DFT results

| Formula | Symmetry | System | Method | Result |
|---|---|---|---|---|
| MgPb3SnS5 | R3m, rhombohedral | -3.6% axial strain along [0001] at fixed cross-section | DFT-LDA | strain energy 9.687 meV per atom; tension-positive uniaxial stress -3.824 GPa |
| YPtNi | Imma, orthorhombic | - | r2SCAN meta-GGA | V/N 16.8 Å³/atom |